Simulation summary

CaMg2AsP in P2_1/c by HSE06 -> p-type Fermi surface complexity factor calculated with the HSE06 hybrid functional 1.2, mh* in the lightest direction (HSE06) 0.23 mₑ, largest principal hole effective mass (HSE06) 0.98 mₑ, minimum same-k energy spacing between the topmost valence band and the next near the valence band maximum in HSE06 0.06 eV, assured HSE06 complexity factor for holes 1.2, assured HSE06 hole DOS effective mass 0.52 mₑ
Ag2Al6AsP3S4 in Pmc2_1 by HSE06 -> p-type Fermi surface complexity factor calculated with the HSE06 hybrid functional 1.8, mh* in the lightest direction (HSE06) 0.27 mₑ, largest principal hole effective mass (HSE06) 3.45 mₑ, minimum same-k energy spacing between the topmost valence band and the next near the valence band maximum in HSE06 0.06 eV, assured HSE06 complexity factor for holes 1.8, assured HSE06 hole DOS effective mass 0.97 mₑ
SrMg2As2 in P-3m1 by HSE06 -> p-type Fermi surface complexity factor calculated with the HSE06 hybrid functional 1.6, mh* in the lightest direction (HSE06) 0.58 mₑ, largest principal hole effective mass (HSE06) 0.61 mₑ, minimum same-k energy spacing between the topmost valence band and the next near the valence band maximum in HSE06 0.01 eV, assured HSE06 complexity factor for holes 1.6, assured HSE06 hole DOS effective mass 0.81 mₑ
AgAl3As2S2 in P-4m2 by HSE06 -> p-type Fermi surface complexity factor calculated with the HSE06 hybrid functional 0.9, mh* in the lightest direction (HSE06) 0.70 mₑ, largest principal hole effective mass (HSE06) 1.30 mₑ, minimum same-k energy spacing between the topmost valence band and the next near the valence band maximum in HSE06 0.09 eV, assured HSE06 complexity factor for holes 0.9, assured HSE06 hole DOS effective mass 0.78 mₑ
ZnBe3Se4 in P3m1 by HSE06 -> p-type Fermi surface complexity factor calculated with the HSE06 hybrid functional 1.6, mh* in the lightest direction (HSE06) 0.39 mₑ, largest principal hole effective mass (HSE06) 11.92 mₑ, minimum same-k energy spacing between the topmost valence band and the next near the valence band maximum in HSE06 0.22 eV, assured HSE06 complexity factor for holes 1.6, assured HSE06 hole DOS effective mass 0.80 mₑ
CuAlTe2 in I-42d by HSE06 -> p-type Fermi surface complexity factor calculated with the HSE06 hybrid functional 1.1, mh* in the lightest direction (HSE06) 0.43 mₑ, largest principal hole effective mass (HSE06) 0.53 mₑ, minimum same-k energy spacing between the topmost valence band and the next near the valence band maximum in HSE06 0.01 eV, assured HSE06 complexity factor for holes 1.1, assured HSE06 hole DOS effective mass 0.52 mₑ
AgZnBeAlTe4 in P222 by HSE06 -> p-type Fermi surface complexity factor calculated with the HSE06 hybrid functional 0.8, mh* in the lightest direction (HSE06) 0.30 mₑ, largest principal hole effective mass (HSE06) 0.54 mₑ, minimum same-k energy spacing between the topmost valence band and the next near the valence band maximum in HSE06 0.12 eV, assured HSE06 complexity factor for holes 0.8, assured HSE06 hole DOS effective mass 0.35 mₑ
GePH4Cl3 in R3m by HSE06 -> p-type Fermi surface complexity factor calculated with the HSE06 hybrid functional 1.0, mh* in the lightest direction (HSE06) 0.27 mₑ, largest principal hole effective mass (HSE06) 0.31 mₑ, minimum same-k energy spacing between the topmost valence band and the next near the valence band maximum in HSE06 2.71 eV, assured HSE06 complexity factor for holes 1.0, assured HSE06 hole DOS effective mass 0.29 mₑ